## TiSi3C4 (P3m1)
PBEsol results
theoretical smallest direct gap: 1.066 eV

## Ga4Se3S (Cm)
r²SCAN+D3(BJ) results
theoretical smallest direct gap: 1.615 eV

## (100) Mg2SnSiN4 surface (I-4), t_film = 11.8 Å
HSE06 results
theoretical smallest direct gap: 0.671 eV

## Janus SnSSe (P3m1), nanosheet, 3 layers thick
HSE06@PBE results
theoretical smallest direct gap: 1.715 eV